Computed values

* InGaZnO4 quenched into the amorphous state at 270 K ps⁻¹, O atom (bonded to 4 In; 3.43 Å from the defect) at interstitial H (charge -1; as H on metal; nearest metals In at 1.8 Å, In at 1.9 Å, In at 2.6 Å, Zn at 3.2 Å and In at 3.6 Å): r²SCAN (remark: not checked against measurements; a learned potential made the glass; usually not the lowest form at this charge; without the cell's charged background, about 0.2 eV higher per unit of positive charge; with the core hole its sign may differ) initial-state chemical shift of the O 1s binding energy from its mean in the defect-free film 0.02 eV, O 1s BE shift (initial state only, same atom, defective minus pristine) 0.00 eV